First-principles data

| Crystal | Space group | Case | Functional | Result |
|---|---|---|---|---|
| IrAl | Pm-3m, no. 221 | randomly distributed substitutional W on Ir sites, c = 2.8/100 per lattice site, or 6% relative to Ir sites only | PBEsol | DOS at EF 0.18 states/(eV atom) |
| CdSe | F-43m | in shear on (111) along [1-10], other stresses relaxed | r2SCAN | small-strain shear modulus 10.8 GPa |